Simulation summary

Within DFT (PBEsol), the (11-20) surface of TlCrVI6 (P312) (7.1 Å film) is found to have a VBM depth below vacuum of 5.02 eV.
The (001) surface of BaCdS2 (Pnma) (6.9 Å film) was studied in DFT (LDA), where its VBM depth below vacuum equals 6.08 eV.
the ordered Mg0.5Cd0.5S (010) surface (Pmc2_1, #26) (21.1 Å film) was studied in DFT (LDA), where its VBM depth below vacuum equals 6.57 eV.
The (11-20) surface of GdTlSe2 (R-3m) (6.2 Å film) was studied in hybrid DFT (HSE06), where its VBM depth below vacuum equals 4.38 eV.
A (001)-oriented surface of SrTeO4 (strontium tellurate) (P2/c, #13) (10.6 Å film) was studied in DFT (r2SCAN), where its VBM depth below vacuum equals 6.49 eV.
Within HLE17, the AgBGeO4 (100) surface (I-4, #82) (9.7 Å film) is found to have a VBM depth below vacuum of 6.82 eV.
Within revTPSS, a (100)-oriented surface of Si (elemental silicon) (P2_1/m, #11) (14.2 Å film, hydrogen-capped) is found to have a VBM depth below vacuum of 5.01 eV.
Within DFT (PBEsol), the ordered ZnS0.6Se0.4 (010) surface (Imm2, #44) (9.7 Å film) is found to have a VBM depth below vacuum of 5.71 eV.